First-principles data

optB88-vdW//rev-vdW-DF2 gives CHNC adsorbed on Rh(111) (remark: the same calculation in rev-vdW-DF2 missed its lab check) an E_form (ref. CH4(g), NH3(g), H2(g)) of 3.56 eV.

r2SCAN+rVV10//rev-vdW-DF2 gives NbCl on Si-terminated NbSi2(10-12) (remark: the same calculation in rev-vdW-DF2 missed its lab check) a formation energy E_f with respect to solid niobium and gaseous HCl and H2 of -2.17 eV.

HSE06 (relaxed in HSE06) gives F on O's site in amorphous In-Ga oxide (In:Ga = 2:1) (at an O site originally bonded to Ga at 1.90 Å, In at 2.14 Å, In at 2.20 Å, In at 2.43 Å, Fermi level at the conduction band minimum, against ½F2 and ½O2) (remark: a learned potential made the glass; not checked against measurements; one site in one model; includes a lasting rearrangement of the glass) a formation energy of the defect in the -1 charge state of 2.24 eV.

RPBE on r2SCAN geometries predicts that V_N⁰ in HfN (No. 225) (remark: not checked against measurements) has a formation energy with the chemical potential set by N2 of 2.54 eV.

r2SCAN predicts that C interstitial near SiO2 on polar-face 4H-SiC (0.5 Å into the 4H-SiC from interface 1, the Si face, (0001), of 4H-SiC against SiO2, bonded to 2 C + 1 Si at charge +2, bonded to 1 C + 3 Si at charge -2, Fermi level at the VBM of 4H-SiC, against graphite) (remark: one site in one model; not checked against measurements) has a formation energy, charge state +2 of 3.84 eV, a formation energy, charge state +1 of 4.10 eV and a formation energy, charge state 0 of 5.00 eV.

r2SCAN gives an interstitial O2 molecule in amorphous In-Zn oxide (In:Zn = 1:3) (at a site beside a void where it rests at charge 0 as a triplet O2 molecule, with O bonded to Zn at 2.23 Å, and O bonded to In at 2.48 Å, Fermi level at the conduction band minimum, against O2 gas) (remark: a learned potential made the glass; not checked against measurements, and a related check on crystals missed; without dispersion; one site in one model; in a larger cell the conduction band may take its electrons) a formation energy of the defect in the -2 charge state of 0.54 eV.

HSE06 predicts that F on O's site in amorphous In-Zn oxide (In:Zn = 1:5) (at an O site originally bonded to Zn at 2.02 Å, Zn at 2.04 Å, Zn at 2.05 Å, In at 2.30 Å, Fermi level at the conduction band minimum, against ½F2 and ½O2) (remark: a learned potential made the glass; not checked against measurements; one site in one model) has a formation energy of the defect in the +1 charge state of -1.03 eV.

HSE06 gives interstitial H near the interface of Si0.5Ge0.5 on Si(001) with the Si0.5Ge0.5 coherently strained (8.1 Å into the Si0.5Ge0.5 from interface 1, bonded to 1 Ge + 1 Si at charge +1, bonded to 1 Si at charge -1, Fermi level at the VBM of Si0.5Ge0.5, against H2 molecules) (remark: one site in one model; not checked against measurements) a formation energy, charge state +1 of 1.33 eV, a formation energy, charge state 0 of 1.89 eV and a formation energy, charge state -1 of 1.84 eV.

HSE06 predicts that one added water molecule (whole or as two hydroxyls) in amorphous In-Ga-Zn oxide (In:Ga:Zn = 3:1:2) (at a site beside a void where it rests at charge 0 as two hydroxyls, with O bonded to Zn at 2.05 Å, In at 2.23 Å, In at 2.36 Å, and O bonded to In at 2.07 Å, In at 2.15 Å, Fermi level at the conduction band minimum, against water vapour) (remark: a learned potential made the glass; not checked against measurements, and a related check on crystals missed; without dispersion; one site in one model) has a formation energy of the defect in the 0 charge state of -0.56 eV.

HISS predicts that F at an interstitial site in amorphous In-Ga-Zn oxide (In:Ga:Zn = 1:3:6 at. ratio) (at a site where it rests at charge -1 as a fluoride ion, with F bonded to Zn at 2.06 Å, Zn at 2.09 Å, Zn at 2.23 Å, Fermi level at the conduction band minimum, against ½F2) (remark: a learned potential made the glass; not checked against measurements; one site in one model) has a formation energy of the defect in the -1 charge state of -4.26 eV.

r2SCAN+rVV10//rev-vdW-DF2 gives the SiI adsorbate on the Si/Ti-terminated Ti5Si3(0001) facet (remark: the same calculation in rev-vdW-DF2 missed its lab check; run without spin, with rev-vdW-DF2's change with spin added; the program warned about an electronic state) an E_form (ref. SiH4(g), HI(g), H2(g)) of -1.98 eV.

RPBE//rev-vdW-DF2 predicts that PO adsorbed on Co/Si-terminated CoSi(100) (remark: the same calculation in rev-vdW-DF2 missed its lab check) has an E_form (ref. H2O(g), PH3(g), H2(g)) of -0.52 eV.

optB88-vdW//rev-vdW-DF2 gives SiH2OC(CH3)(CHC(CH3)(O)) adsorbed on Si-terminated PtSi(011) (axes b < a < c) (remark: the same calculation in rev-vdW-DF2 missed its lab check; some starts fell apart, so it may be short-lived) a formation energy relative to CH4(g), H2O(g), SiH4(g) and H2(g) of 2.19 eV.

rev-vdW-DF2 gives SiCl3 adsorbed on Ru(0001) (remark: this method missed its lab check) an E_form (ref. HCl(g), SiH4(g), H2(g)) of -4.46 eV.

rev-vdW-DF2 gives CC(O)CC(CF2)O adsorbed on Al-terminated θ-CuAl2(001) (remark: this method missed its lab check; the surface itself rearranges) a formation energy relative to CH4(g), H2O(g), HF(g) and H2(g) of 7.55 eV.

r2SCAN+rVV10//rev-vdW-DF2 predicts that RuO3(OH) adsorbed on Ru/Si-terminated CsCl-type RuSi(110) (remark: the same calculation in rev-vdW-DF2 missed its lab check) has a formation energy E_f with respect to solid ruthenium and gaseous H2O and H2 of 1.02 eV.